Within MACE-MPA-0 (machine-learned potential), BaSr$_2$SnO (P4/mmm) is found to have a bulk modulus of 44 GPa.
Within DFT-r2SCAN, VPO$_5$ (P4/nmm) is found to have a bulk modulus of 69 GPa.
Au$_5$Zn$_2$ (C2/c) was studied in DFT-PBEsol, where its bulk modulus equals 153 GPa.
Y$_2$Fe$_2$CSi$_2$ (C2/m) was studied in DFT-PBEsol, where its bulk modulus equals 139 GPa.